Computed values

## MgZn2-type TmTc₂
r²SCAN results
mean Bader atomic volume of thulium: 14.6 Å3
mean Bader atomic volume of technetium: 19.4 Å3